Calculated properties

Calculations on a neutral vacant Pt site in intermetallic Li2PtIn (F-43m) (Pt-rich) with r²SCAN yield an E_f of 2.06 eV.